Simulation summary

tetragonal ErNi₂Si₂ (I4/mmm), (104) surface plane, treated as non-magnetic; r²SCAN; surface energy: 1.77 J/m^2
monoclinic MoSi₂O₆ (C2/c); r2SCAN+U; phonon mean free path at 50% cumulative lattice thermal conductivity at room temperature (BTE, r2SCAN+U): 10.0 nm; Γ_4ph/Γ_total of heat-carrying phonons at room temperature (r2SCAN+U, BTE): 14.2 %